First-principles data

r²SCAN on HSE06 geometries run on alpha-Al2O3 (R-3c, rhombohedral), Pd_{Al} defect, charge 0, spin 1/2, about C1 symmetry, nucleus: O with 3 Al at 1.80 to 1.92 Å and 1 Pd at 2.10 Å, 2.1 Å from the atom with the most spin finished: quadrupole coupling eQVzz/h of ¹⁷O = 2.42 MHz, net spin on the atom (in its Voronoi cell) = 0.141 electrons